Computed values

crystal; symmetry; method; calculated bandgap energy [eV]
Al3FeZn2O8; R-3m; GW (G0W0 from r2SCAN); 4.0
OsY2LiO6; P21/c; hybrid DFT (HSE06); 2.5